DFT results

We ran r2SCAN ΔSCF on r2SCAN+rVV10 geometries on a C atom (bonded to H, 2 C and Ru; one of 5 alike) of intact adsorbed RuCpEt(CO)2 on Ru(0001) slab with an ordered (2×2) overlayer of O adatoms in threefold hcp positions (¼ monolayer) (surface coverage 0.99 nm⁻²) (remark: its lab check passed, but had no case like this; at best metastable, as a reacted form is lower) and found that its binding energy Eb of the carbon 1s level with respect to the Fermi energy after calibration to one experimental line is 284.72 eV.

We ran ωB97M-V//ωB97X-D3(BJ) on the gas-phase dissociation MoCp2H2⁺ → MoCp2H + H⁺ (remark: not checked against measurements) and found that its energy change on dissociation at 0 K is 10.07 eV.

When the reaction CH3CHCH3* → CH3CCH3* + H* on Si-terminated C54-TiSi2(111) is calculated with r2SCAN+rVV10//rev-vdW-DF2 (remark: the same calculation in rev-vdW-DF2 missed its lab check), the energy barrier for the surface reaction from the adsorbed initial state is 0.96 eV.

We ran DFT (PBEsol) on the band of the C-H stretch of CH3 bonded to N (the highest in wavenumber of 3 such; 3 modes per cell) at the reacting site after the step N-H* + Hf(NMe2)4 → N-Hf(NMe2)3* + HNMe2 on AlN(101̄0) with 1 ML NH₂ atop surface Al and 1 ML H atop surface N (one per site) (0.9 nm² surface cell) (remark: the product may have lower forms) and found that its harmonic freq. (intensity-weighted avg.) is 3016 cm⁻¹.

We ran ωB97M-V/SMD//B3LYP-D4 on aqueous Ga-N scission with Cl⁻ as the etching species (Ga(OH)₂(H₂O)-NHGa(OH)₂(H₂O) cluster for GaN) (3 additional explicit water molecules, 1 M etchant, pathway in which the metal first binds the incoming group) (remark: this method missed its lab check; includes the metal's uptake of water; the metal may hold too few waters; forms with a further bridge, which can be much lower, were left out) and found that its E_elec(RC) rel. to isolated reactants is -68.0 kJ/mol, its electronic energy of TS1 (Ga–Cl bond formation and H transfer) relative to the separated reactants is -59.0 kJ/mol, its reaction intermediate electronic energy (bond not yet cleaved, incoming non-water group coordinated to the metal, zero at infinitely separated reactants) is -84.1 kJ/mol, its electronic energy of the second transition state (Ga–N bond breaking) with respect to the isolated reactants is -24.1 kJ/mol and its relative electronic energy of the product complex (separated reactants set to zero) is -89.1 kJ/mol.

We ran PBEsol on r2SCAN geometries on one impact of a neutral 4 eV Xe atom on pristine Pt(111) (incidence angle 45° from the surface normal, impact parameters 0.44 and 1.89 Å to two top-layer Pt atoms, slab at 0 K, at peak force on the projectile) (remark: not checked against measurements; one trajectory, not a mean) and found that its P.E. w.r.t. the resting slab and a non-interacting projectile is 0.93 eV.

We ran r2SCAN+rVV10 on the reaction O-[C4H12NSi]* + HfCl4 → O-HfCl3* + [C4H12NSi]Cl at a full inhibitor layer of bis(dimethylamino)dimethylsilane (bound by SiMe2(NMe2)2 + H* → SiC4H12N* + C2H7N; 1.8 per nm²) on a-Al₂O₃ slab with 7.2 surface OH per nm² (surface cell area 1.11 nm²) (remark: not checked against measurements; one patch of a glass that a learned potential made; the slab has a lower form) and found that its reaction energy before product desorption, relative to the separated reactants is -0.34 eV.

When wurtzite-type GaN with strontium substituted on 4.17% and zirconium on 4.17% of the cation sites (zero pressure, one Ga₄₄Sr₂Zr₂N₄₈ SQS, single-domain state) is calculated with r2SCAN+rVV10 (remark: not checked against measurements), the stiffness coefficient C11 is 320 GPa, the stiffness coefficient C12 is 135 GPa, the stiffness coefficient C13 is 105 GPa, the stiffness coefficient C33 is 337 GPa and the stiffness coefficient C44 is 84 GPa.

We ran rev-vdW-DF2//r2SCAN+rVV10 on the reaction O-H* + PH2(tBu) → O-PH2* + isobutane (PH2(tBu) = (tert-butyl)phosphine) on methylated amorphous SiO₂ with 2.8 Si-CH₃/nm² and 1.4 OH/nm² (model of SiOCH) (surface cell area 1.45 nm²) (remark: not checked against measurements; one patch of a glass that a learned potential made; the slab may have a lower form) and found that its reaction energy between isolated reactants and isolated products is -0.30 eV.

When the transition state of the gas-phase abstraction Ru(PhEt)(chd) + CH3 → Ru(cyclo[C(CH2CH2)CHCHCHCHCH])(chd) + CH4 (doublet path; PhEt: ethylbenzene, chd: 1,3-cyclohexadiene) is calculated with ωB97X-D3(BJ), the d(C–H) of the breaking bond is 1.32 Å, the MBO of the breaking C–H bond is 0.53, the interatomic distance R(C-H) of the incipient bond is 1.36 Å and the Mayer bond index for the forming C-H bond is 0.54.

We ran B2GP-PLYP-D3(BJ)//ωB97X-D3(BJ) on the gas-phase DEA reaction GeCl₂(OH₂) + e⁻ → GeCl(OH₂) + Cl⁻ (remark: not checked against measurements) and found that its thermochemical reaction threshold ΔE(0 K) is 0.64 eV.

When a Zn atom (bonded to 4 O; 3.98 Å from the defect) at an O vacancy (charge 0; the missing O was bonded to 2 Ga and 1 Zn; nearest metals Ga at 1.4 Å, Ga at 1.6 Å, Zn at 1.7 Å, Ga at 3.1 Å and Ga at 3.5 Å) in amorphous In-Ga-Zn-O (In:Ga:Zn = 1:1:4) is calculated with HSE06 on r2SCAN geometries (remark: such values missed their lab check; a learned potential made the glass), the ⁶⁷Zn NQCC (C_Q) is 15.2 MHz.

We ran r2SCAN meta-GGA on a Ga atom (neighbours O at 1.84, 1.85, 1.86, 2.08 and 2.11 Å; nearest metal Zn at 2.87 Å; 2.54 Å from the defect) at interstitial H (charge +1; as a hydroxyl; nearest metals Zn at 2.5 Å, Ga at 2.5 Å, In at 2.6 Å, Ga at 2.7 Å and In at 2.8 Å) in amorphous In-Ga-Zn oxide (In:Ga:Zn = 2:1:1) (remark: such values missed their lab check; a learned potential made the glass; the sign means little, as η is near 1) and found that its ⁷¹Ga quadrupole coupling C_Q (eQV_zz/h) is 21.1 MHz and its asymmetry parameter of the nuclear quadrupole interaction is 0.96.

We ran BEEF-vdW + harmonic transition-state theory on rescaled rev-vdW-DF2 geometries and vibrations on outward diffusion of H at the Nb(110) surface (1.6 H atoms/nm², from its most stable site 2.15 to 4.3 Å deep to that up to 2.15 Å deep, no tunneling) and found that its log₁₀ rate constant (s⁻¹) at 200 °C is 9.9, its log₁₀ rate constant (s⁻¹) at 300 °C is 10.5 and its log₁₀ rate constant (s⁻¹) at 400 °C is 10.9.

We ran r2SCAN meta-GGA on Pb on the Al site in zinc-blende AlAs (F4̄3m) (remark: this charge state isn't settled) and found that its r_min(Pb–As), charge state q = 0 is 2.72 Å and its Pb displacement from the ideal lattice site, charge state 0 is 0.01 Å.

We ran r2SCAN+rVV10 on the reaction [C5H7O2]* + RuCpEt(CO)2 → [C5H7O2]Ru(C5H5)Et(CO)* + CO (RuCpEt(CO)2 = dicarbonyl(cyclopentadienyl)(ethyl)ruthenium) at a full inhibitor layer of acetylacetone (enol) (bound by Hacac + NH2* → C5H7O2* + NH3; 3.4 per nm²) on amorphous Si3N4 with 4.3 NH2 and 4.3 NH per nm² (1.16 nm² cell) (remark: an unconfirmed saddle; one patch of a glass that a learned potential made; the slab has a lower form) and found that its Ru–O distance between the reacting atoms in the transition state is 2.13 Å and its Ru–C distance between the reacting atoms in the transition state is 2.30 Å.

We ran rev-vdW-DF2 on cyclo[CH₂CH₂CH₂CH₂CH₂CH₂](ads) on Mo₅Si₃(110), Si-terminated and found that its adsorption zero-point energy difference, adsorbed minus free state is 0 eV, its sum of net atomic Bader charges over the adsorbate is -0.07 e, its work-function difference between the surface with and without the adsorbate, one adsorbate per 1.01 nm² is -0.17 eV and its highest-frequency harmonic mode of the adsorbate is 2955 cm⁻¹.

When SiH2 adsorbed on Si(100)-(2×1), with one H on each dimer atom (coverage 0.85 per nm², intact) is calculated with r2SCAN+rVV10 (remark: not checked against measurements; at best metastable, as a reacted form is lower in r2SCAN+rVV10), the ΔE_ads (negative means binding) is -1.22 eV.

We ran DFT (PBEsol) on sphalerite-type ZnO with Na and Al occupying 16.7% and 16.7% of the cation sublattice, respectively (fully relaxed, single Zn₃₂Na₈Al₈O₄₈ SQS) (remark: not checked against measurements) and found that its total energy relative to the wurtzite structure is 0.3 meV per formula unit.

We ran PBE0-D3(BJ)//ωB97X-D3(BJ) on the gas-phase dissociative ionization e⁻ + RuCpMe(CO) → RuMe(CO)⁺ + Cp + 2 e⁻ (remark: not checked against measurements) and found that its thermochemical reaction threshold ΔE(0 K) is 11.12 eV.

When the reaction B-C + HF → B-F + H-C of one molecule with one B-C bond in amorphous SiBCN with 8% H (modelled as Si28B24N54C8H10) (at one 1.61 Å bond picked as typical, with the attacked B bonded to 2 N and 1 C, and the leaving C to 1 B and 3 Si at angles of 102°, 110° and 132° to the bond, with the molecule beside it, before it reacts) is calculated with r2SCAN+rVV10 (remark: the glass is a bond-switching model), the net charge on the attacked B by Bader partitioning is 2.18 e, the net Bader charge on the departing C is -2.75 e, the Bader effective charge of the F atom originating from the molecule is -0.81 e and the Bader charge on the transferred H atom is 0.71 e.

When an O atom (bonded to 3 Al at 1.72 to 2.00 Å; 1.9 Å from the defect's centre; 2.9 Å into the amorphous Al2O3 from the interface at the N face (000-1) of GaN) at interstitial H (charge +1; 3.5 Å into the amorphous Al2O3 from the interface at the N face (000-1) of GaN) in a stack of GaN(0001)–Al₂O₃ interface structure is calculated with r2SCAN ΔSCF on HSE06 geometries (remark: atoms' shifts narrowly missed their lab check; one small model of the interface; the glass has partly ordered; includes a wider rearrangement of the stack), the O 1s core-level shift with respect to the mean binding energy in the interior of a-Al₂O₃ without the defect is 0.67 eV.

When the splitting of Al(C₂H₅)I₂* into AlI₂* and C₂H₅* on the Al₃Ta(110) surface with aluminum as the outermost layer is calculated with harmonic transition-state theory on optB88-vdW//rev-vdW-DF2 (remark: the same calculation in rev-vdW-DF2 missed its lab check on barriers), the log10 of the rate constant of the forward reaction in s⁻¹ at 200 °C is 4.9, the log10 of the rate constant of the forward reaction in s⁻¹ at 300 °C is 6.2, the log10 of the rate constant of the forward reaction in s⁻¹ at 400 °C is 7.2, the log10 kb (s⁻¹ per site, unit coverages) at 300 °C is 9.4 and the common logarithm of the reaction probability per molecule striking the surface from the gas at 300 °C is 0.0.

When Mo(CO)6 adsorbed on a full inhibitor layer of isopropanol (bound by iPrOH → C3H7O* + ½ H2; 3.9 per nm²), less one molecule per cell, on pristine Mo(110) (surface cell area 1.54 nm², p = 10 Pa) is calculated with transition-state theory on rev-vdW-DF2//r2SCAN+rVV10 (remark: not checked against measurements; with estimated vibrations), the log10 θeq of the intact molecule at 250 °C, neglecting reactions is -11.8.